Calculated properties

At the MACE-MPA-0+D3(BJ) (machine-learned potential) level, monoclinic ordered Ca0.5Sr0.5O2 (No. 12) shows a bulk elastic modulus of 91 GPa.

At the LDA level, hexagonal B2NP (No. 187) shows a single-crystal elastic constant C33 of 34.48 GPa and a single-crystal elastic constant C44 of 12.15 GPa.

At the GGA-PBEsol level, a 2D slab of InSe shows an E_vac − E_CBM of 4.32 eV.

At the r²SCAN level, monoclinic CoWO3F (No. 14) shows a magnetic moment of 0.00 μ_B/atom.

According to PW91, In2Ga5AlN8 (P3m1) (remark: doubtful: it includes the strain energy of another functional's geometry) has a ΔEf of -0.37 eV atom⁻¹.

At the GW (G0W0 from PBE) level, cubic BaTiO3 (Pm-3m) shows a calculated minimum direct band gap of 3.164 eV. In experiments on it, the band gap is 3.41 eV (thermal gap from high-temperature equilibrium conductivity (above 600 C), conductivity minimum vs PO2).

According to GGA-PBEsol, orthorhombic LiC (No. 71) has an ε(0) of 6.2.

At the HSEsol level, Pb2HfZrO6 (P4/mmm) shows a calculated minimum direct band gap of 3.422 eV.

At the GGA-PBE level, rock-salt HfC (Fm-3m) shows a density of states within about 0.2 eV of the Fermi energy of 0.141 states/eV per atom, an arithmetic mean of the Voigt and Reuss shear moduli of 185.0 GPa, an aggregate Young's modulus Y (VRH) of 441.9 GPa, a single-crystal elastic constant C11 of 514.3 GPa, a single-crystal elastic constant C12 of 104.2 GPa and a single-crystal elastic constant C44 of 172.7 GPa. Experiment gives it a shear modulus of 193 GPa (B1 NaCl), a Young's modulus of 410 GPa (ceramic), a C11 of 500 GPa (B1 NaCl, 298 K), a C12 of 114 GPa (B1 NaCl, 298 K) and a C44 of 180 GPa (B1 NaCl, 298 K).

According to GGA-PBEsol, tetragonal PrOCl (No. 129) has a magnetic moment of 0.67 μ_B/atom.

At the GGA-PBE level, rhombohedral CeZr (No. 166) (+1% biaxial strain in the (0001) plane) shows an average volume per atom of 25.8 A^3/atom.

According to HSE06@PBE, rhombohedral Tl6TeO6 (No. 148) (+0.75% uniaxial strain along [1-100]) has a calculated minimum direct band gap of 2.421 eV.